With DFT (PBEsol), we obtain for MoPb2 (P6422) (-1.5% uniaxial strain along [1-100]) an energy relative to the unstrained cell of 1.875 meV/atom and a uniaxial stress, positive in tension of -1.835 GPa.
Calculations on Ag4VO4 (I-4) (+1% biaxial strain in the (100) plane, other dimensions held) with PET-OMat-S (machine-learned potential) yield an energy relative to the unstrained cell of 1.523 meV/atom and a mean in-plane stress, positive in tension of 1.508 GPa.
Calculations on Zn3In2S6 (P3m1) (+1.2% biaxial strain in the (0001) plane) with r2SCAN+D4 yield an energy relative to the unstrained cell of 2.339 meV/atom and a mean in-plane stress, positive in tension of 1.436 GPa.
Calculations on CoCu (P-6m2) (-1.6% uniaxial strain along [11-20]) with PET-OMat-S (machine-learned potential) yield an energy relative to the unstrained cell of 2.041 meV/atom and a uniaxial stress, positive in tension of -3.661 GPa.
Calculations on HfTi<sub>6</sub>N<sub>7</sub> (C2/m, No. 12) (ε_[001] = -0.8%, uniaxial) with GFN1-xTB (tight binding) yield an energy relative to the unstrained cell of 0.427 meV/atom and a uniaxial stress, positive in tension of -2.176 GPa.
With DFT (PBEsol), we obtain for GeSi<sub>2</sub> (Cm, No. 8) ((001) plane strained biaxially by -0.75%) an energy relative to the unstrained cell of 1.272 meV/atom and a mean in-plane stress, positive in tension of -1.270 GPa.
Calculations on MnFe (Pm-3m, No. 221) (ε_[111] = +3%, uniaxial) with MACE-MPA-0 (machine-learned potential) yield an energy relative to the unstrained cell of 8.861 meV/atom and a uniaxial stress, positive in tension of 8.203 GPa.
Calculations on Hf<sub>3</sub>VCN<sub>3</sub> (I4mm, No. 107) ((001) plane strained biaxially by +1%) with PET-OMat-S (machine-learned potential) yield an energy relative to the unstrained cell of 3.820 meV/atom and a mean in-plane stress, positive in tension of 5.264 GPa.
With DFT (PBEsol), we obtain for GaAlNP (P3m1, No. 156) ((0001) plane strained biaxially by +1%) an energy relative to the unstrained cell of 2.223 meV/atom and a mean in-plane stress, positive in tension of 2.352 GPa.
With PET-OMAD-S (machine-learned potential), we obtain for Ta2WC3 (C2/m) (+1% biaxial strain in the (001) plane, other dimensions held) an energy relative to the unstrained cell of 4.776 meV/atom and a mean in-plane stress, positive in tension of 7.020 GPa.
Calculations on ordered In<sub>0.125</sub>Ga<sub>0.875</sub>Se (P3m1, No. 156) ((0001) plane strained biaxially by -1.5%) with MACE-MPA-0+D3(BJ) (machine-learned potential) yield an energy relative to the unstrained cell of 3.775 meV/atom and a mean in-plane stress, positive in tension of -1.645 GPa.
Calculations on InGa3N2As2 (Pm) (+0.5% uniaxial strain along [010]) with MACE-MPA-0 (machine-learned potential) yield an energy relative to the unstrained cell of 0.111 meV/atom and a uniaxial stress, positive in tension of 0.400 GPa.
With SevenNet-0 (machine-learned potential), we obtain for CdAuP<sub>3</sub> (C2/m, No. 12) ((010) biaxial strain, ε<sub>∥</sub> = -3%, ε<sub>⊥</sub> = 0) an energy relative to the unstrained cell of 15.82 meV/atom and a mean in-plane stress, positive in tension of -4.575 GPa.
Calculations on alpha-quartz silicon(IV) oxide ((11-20) plane strained biaxially by +1%) with BKS (force field) yield an energy relative to the unstrained cell of 0.877 meV/atom and a mean in-plane stress, positive in tension of 1.083 GPa.
Calculations on TlSbO<sub>2</sub> (P4mm, No. 99) ((001) plane strained biaxially by -0.75%) with PBE+D3(BJ) yield an energy relative to the unstrained cell of 1.156 meV/atom and a mean in-plane stress, positive in tension of -1.196 GPa.
With SevenNet-0 (machine-learned potential), we obtain for ordered Ga<sub>0.75</sub>Al<sub>0.25</sub>P (Pmm2, No. 25) (shear strain of +3.38% between the [100] and [010] directions) an energy relative to the unstrained cell of 1.610 meV/atom and a shear stress of 0.740 GPa.
Calculations on Nb<sub>2</sub>ZrO<sub>6</sub> (Immm, No. 71) ((001) plane strained biaxially by -1.5%) with SevenNet-l3i5 (machine-learned potential) yield an energy relative to the unstrained cell of 4.372 meV/atom and a mean in-plane stress, positive in tension of -4.350 GPa.
Calculations on Nb<sub>4</sub>SiCN<sub>2</sub> (C2/m, No. 12) ((001) plane strained biaxially by +4.5%) with SevenNet-0 (machine-learned potential) yield an energy relative to the unstrained cell of 45.09 meV/atom and a mean in-plane stress, positive in tension of 12.07 GPa.
With DFT-LDA, we obtain for ordered PbZr<sub>0.5</sub>Ti<sub>0.5</sub>O<sub>3</sub> (Pmm2, No. 25) ((010) plane strained biaxially by -1%) an energy relative to the unstrained cell of 1.941 meV/atom and a mean in-plane stress, positive in tension of -2.405 GPa.
With DFT (PBE), we obtain for Ga<sub>7</sub>P<sub>5</sub>As<sub>2</sub> (R3m, No. 160) ((10-10) biaxial strain, ε<sub>∥</sub> = +3%, ε<sub>⊥</sub> = 0) an energy relative to the unstrained cell of 19.58 meV/atom and a mean in-plane stress, positive in tension of 4.659 GPa.
With PET-OMat-S (machine-learned potential), we obtain for ordered MnS<sub>0.5</sub>Te<sub>0.5</sub> (P-6m2, No. 187) (shear strain of +1.2% between the [11-20] and [0001] directions) an energy relative to the unstrained cell of 0.249 meV/atom and a shear stress of 0.336 GPa.
Calculations on Cu<sub>6</sub>STe<sub>5</sub> (Pmm2, No. 25) ((001) biaxial strain, ε<sub>∥</sub> = +1.5%, ε<sub>⊥</sub> = 0) with DFT (r2SCAN) (remark: doubtful: it includes the strain energy of another functional's geometry) yield an energy relative to the unstrained cell of -9.590 meV/atom.
With DFT (PBEsol), we obtain for PbSbAsO<sub>6</sub> (P312, No. 149) ((0001) plane strained biaxially by -2.4%) an energy relative to the unstrained cell of 15.12 meV/atom and a mean in-plane stress, positive in tension of -7.312 GPa.
Calculations on Li2TaNbO6 (R-3) (+1.5% uniaxial strain along [11-20]) with DFT (PBE) yield an energy relative to the unstrained cell of 1.473 meV/atom and a uniaxial stress, positive in tension of 3.201 GPa.
Calculations on a sheet of AlTaSe2Te2 (+3% uniaxial strain along a shortest lattice vector) with DFT (PBEsol) (remark: doubtful) yield an energy relative to the unstrained cell of 3.323 meV/atom.
With DFT (r2SCAN), we obtain for SnPb<sub>2</sub>SeTe<sub>2</sub> (P-3m1, No. 164) (ε_[11-20] = +1.2%, uniaxial) an energy relative to the unstrained cell of 0.761 meV/atom and a uniaxial stress, positive in tension of 0.642 GPa.
With DFT-LDA, we obtain for graphite (C) (P63/mmc) (+3% biaxial strain in the (0001) plane) an energy relative to the unstrained cell of 58.53 meV/atom and a mean in-plane stress, positive in tension of 34.09 GPa.
Calculations on In<sub>2</sub>GaP<sub>3</sub> (P3m1, No. 156) ((0001) plane strained biaxially by -1%) with GFN1-xTB (tight binding) yield an energy relative to the unstrained cell of 2.031 meV/atom and a mean in-plane stress, positive in tension of -1.325 GPa.
Calculations on K2NaAlF6 (Fm-3m) (-0.75% biaxial strain in the (111) plane) with DFT-LDA yield an energy relative to the unstrained cell of 0.547 meV/atom and a mean in-plane stress, positive in tension of -0.941 GPa.
With GFN1-xTB (tight binding), we obtain for In<sub>2</sub>GaP<sub>2</sub>As (P3m1, No. 156) ((10-10) plane strained biaxially by +1%) an energy relative to the unstrained cell of 1.688 meV/atom and a mean in-plane stress, positive in tension of 1.080 GPa.
Calculations on B11 TiAg (P4/nmm, No. 129) ((110) plane strained biaxially by -0.8%) with MACE-MPA-0 (machine-learned potential) yield an energy relative to the unstrained cell of 0.657 meV/atom and a mean in-plane stress, positive in tension of -0.779 GPa.
Calculations on RbLaS2 (R-3m) ((10-10) in-plane biaxial strain of +2.4%) with DFT (PBEsol) yield an energy relative to the unstrained cell of 7.729 meV/atom and a mean in-plane stress, positive in tension of 1.679 GPa.